Computed values

| crystal | symmetry | case | method | result |
|---|---|---|---|---|
| orthorhombic CuTlSe₄ | Pna2₁, #33 | - | r²SCAN+rVV10 | bulk modulus K 27 GPa |
| Si2O3Se | Ima2 | - | r²SCAN+rVV10 | shear modulus 27 GPa; elastic modulus 61 GPa |
| cubic Nb₄Ga₄Sr₇BaO₂₄ | P4̄3m, #215 | - | PBE0 | ion-clamped dielectric constant 4.17; minimum optical phonon frequency at q = 0 -66 cm-1; ω_max(Γ) with LO–TO splitting 859 cm-1 |
| trigonal Nb₂Ta₉HfC₆ | P31m, #157 | - | r²SCAN, intrinsic part, bands filled at 300 K | spin-Hall conductivity (SHC) at the r²SCAN level -1178 ħ/e S/cm |
| cubic Sc₄O₃ | Pm3̄m, #221 | - | r2SCAN | average volume per atom 13 Å³/atom |
| triclinic BF₁₂SOClC₂ (112) surface | P1, #1 | - | r²SCAN+D4 | surface energy 0.1 J/m2 |
| monoclinic Sn₇Ti₆O₂₆ | C2/c, #15 | - | r2SCAN | formation energy per atom -2.5 eV per atom |
| AuSb2 | Pa-3 | wavelength: 633, thickness: 10 | r2SCAN | b* component in CIE L*a*b* color space -2; chroma 2; solar absorptivity of a planar surface 36 %; luminous transmittance in daylight (10 nm film) 14 %; energy width of the hyperbolic regime 0.00 eV; reflectance difference between polarizations at 633 nm 0 points |
| Ba3ZnAl2Si3 | P-62m | - | r²SCAN+rVV10 | total magnetic moment per atom 0.1 μ_B/atom |
| orthorhombic Ru₂Si | Pnma, #62 | - | r2SCAN | lowest principal value of ρe-ph at 300 K from r2SCAN with any correction for spin-orbit interaction 26.26 micro-ohm cm |
| cubic NiMgCa₄ | F4̄3m, #216 | - | revTPSS | average volume per atom 30 Å³/atom |
| trigonal Ga₄Ge₃SiSe₄ | P3̄m1, #164 | - | HSE06 | calculated band-gap energy 1.3 eV |
| cubic Ta₂OF₄ | Im3̄m, #229 | - | r2SCAN | RMS Fermi velocity vF,rms 2.52 10⁵ m/s |
| trigonal AlAg₂O₂ | P3̄m1, #164 | - | r2SCAN | total magnetic moment per atom 0.0 μ_B/atom |
| cubic Ru₃PaC | Pm3̄m, #221 | - | r²SCAN+rVV10 | average volume per atom 14 Å³/atom |
| orthorhombic HfGeO₄ | Cmmm, #65 | temperature: 300, grain: 20 | r2SCAN | LTC in the direction of easiest heat flow at 300 K from the phonon Boltzmann equation at the r2SCAN level 25.01 W m⁻¹ K⁻¹; lattice contribution to the thermal conductivity at 300 K (directional average, single isotope per element, r2SCAN + BTE) 21.08 W m⁻¹ K⁻¹; four-phonon scattering rate of heat-carrying phonons normalized to their total rate at 300 K (Boltzmann equation, r2SCAN functional) 4.0 %; r2SCAN BTE mean free path Λ50 at 50% thermal conductivity accumulation at 300 K 51.0 nm; κph,a (300 K, r2SCAN BTE) 16.80 W m⁻¹ K⁻¹; κ_lat,b (300 K, BTE, r2SCAN) 20.83 W m⁻¹ K⁻¹ |
| monoclinic Y₂Ge₂O₇ | C2/m, #12 | - | HSE06 | calculated min. direct gap 5.94 eV; mass per unit volume 4.66 g/cc; signed distance to the hull of all other phases (positive above) -41 meV/atom |
| ReOs2Al3Ge2 | P4/mmm | - | r2SCAN | bulk modulus K 220 GPa |
| tetragonal CuCo₄Nb₃Ti₂Ge₅ | I4̄m2, #119 | temperature: 300 | r2SCAN | lattice contribution to the c-axis thermal conductivity at 300 K from Boltzmann transport theory at the r2SCAN level 12.81 W m⁻¹ K⁻¹ |
| ThCu5Sn | Pnma | (112) surface | r²SCAN+rVV10 | vacuum work function 3.9 eV |
| CuZnTiO4 | Imma | - | derived from displacements and Berry phases for the dielectric response (r²SCAN+U) | lowest polar transverse optical phonon frequency ωTO 82 cm-1 |
| triclinic SnC₂NH₈I₂Br | P1, #1 | - | HSE06 | calculated band-gap energy 1.3 eV |
| cubic ordered CdTe₀.₈₇₅Se₀.₁₂₅ | F4̄3m, #216 | - | r²SCAN+rVV10 | formation energy per atom -0.5 eV per atom |
| Ti3InN | Cmcm | - | r2SCAN | bulk modulus K 141 GPa |